Calculated properties

formula; symmetry; case; method; remark; substitutional energy [eV]
ordered Ga₀.₅Al₀.₅As; No. 1; Si dopant on an As site (site 4 of 4), 1 in 16; DFT-PBEsol; -; 1.7
ordered Sn₀.₂Si₀.₈C; No. 160; B dopant on a C site (site 3 of 5), 1 in 20; DFT (LDA); doubtful; 0.8
SnHfGe2; R3m; In substituting for Hf, 1 in 7; DFT-r2SCAN; -; 0.1
ordered ZnS₀.₅Se₀.₅; No. 115; In dopant on a Zn site (next to 4 S), 1 in 16; DFT-r2SCAN; -; 1.9
ordered Ge₁.₅Si₁.₅N₄; No. 5; S dopant on a N site (site 2 of 4), 1 in 16; DFT-PBEsol; doubtful; 3.7
Cu3SbSe4; I-42m; Si substituting for Sb, 1 in 4; PET-MAD-S 1.6 (machine-learned potential); -; -1.1
NbMoN2; P-6m2; In substituting for Mo, 1 in 9; PET-OMAD-S (machine-learned potential); -; 2.0
La₂Mg₁₇; No. 166; Ba dopant on a La site, 1 in 4; DFT-r2SCAN; -; 0.3
In2PSb; R3m; Pb substituting for In (next to 1 P and 3 Sb), 1 in 14; DFT-PBE; doubtful: it includes the strain energy of another functional's geometry; 1.0
layered hexagonal aluminium nitride; -; Er dopant on an Al site, 1 in 16; PET-OMat-S+D3(BJ) (machine-learned potential); -; 1.2
rutile titanium(IV) oxide; No. 136; Ge dopant on a Ti site, 1 in 8; DFT-PBEsol; -; 4.3
Mg3Ag2Te4; P-43m; Bi substituting for Te, 1 in 16; DFT-r2SCAN; doubtful: it includes the strain energy of another functional's geometry; 2.4